{"compound": "Ba2Sr2Ti2Te7Se", "space_group": "P1, No. 1", "method": "hybrid DFT (HSE06)", "remark": "doubtful: the cell and its end members may not have kept one structure", "mixing energy relative to BaSrTiSe4 and BaSrTiTe4 in the P21/m structure [meV per atom]": -2.000}
{"compound": "BaSrTiTe2Se2", "space_group": "P21, No. 4", "method": "PET-OMat-S (machine-learned potential)", "remark": "doubtful: the cell and its end members may not have kept one structure", "mixing energy relative to BaSrTiSe4 and BaSrTiTe4 in the P21/m structure [meV per atom]": 4.879}